Calculated properties

Compound; Space group; System; Theory; Remark; Defect formation energy [eV]
triclinic MgPb3S3Se; P1; neutral lead vacancy (V_Pb) (site 1 of 3), vs. pure elements, 32 atoms/cell; optB86b-vdW; doubtful: it includes the strain energy of another functional's geometry; 2.3
trigonal Mg3Y3IrPt2; P31m; neutral magnesium vacancy (V_Mg), vs. pure elements, 27 atoms/cell; GGA-PBEsol; -; 1.8
Sc2Rh5CuB2; P4/mbm; neutral Sc-on-Rh antisite (4-fold site), 40-atom cell, from the pure elements; r2SCAN+SOC; -; 1.7
Ru3CoNi2Al6; I4/mmm; neutral Co-on-Ru antisite (site 2 of 2), 24-atom cell, from the pure elements; r²SCAN; -; 0.7
KSrRhH6; F-43m; neutral H vacancy, 36-atom cell, from the pure elements; MS2; doubtful: it includes the strain energy of another functional's geometry; 1.5
tetragonal ordered Mg0.5Cd0.5S; P-4m2; neutral cadmium-on-sulfur antisite defect (Cd_S), vs. pure elements, 32 atoms/cell; HSE; doubtful: it includes the strain energy of another functional's geometry; 5.6
orthorhombic Hf2Zn3In; Fmmm; neutral zinc vacancy (V_Zn) (next to 6 Hf, 3 In and 2 Zn), vs. pure elements, 36 atoms/cell; SevenNet-l3i5 (machine-learned potential); -; 1.3
monoclinic NbMo3As6; Cm; neutral niobium-on-arsenic antisite defect (Nb_As) (site 6 of 6), vs. pure elements, 30 atoms/cell; GGA-PBEsol; -; 2.2